DFT results

When a neutral vacancy on the N sublattice (site 1 of 3) in trigonal GaAl5N6 (P31m) (36-atom host supercell) is calculated with r2SCAN, the mean outward shift of the defect site's first shell of neighbours is -0.040 Å and the largest shift of a host atom is 0.084 Å.